DFT results

SnGeO4 [Cmmm], +1.6% uniaxial strain along [100]; GW (G0W0 from PBE); calculated smallest direct gap 1.964 eV